Mg2Ni9P3 (space group C2/c) by r²SCAN -> g(E_F) 0.54 per eV per atom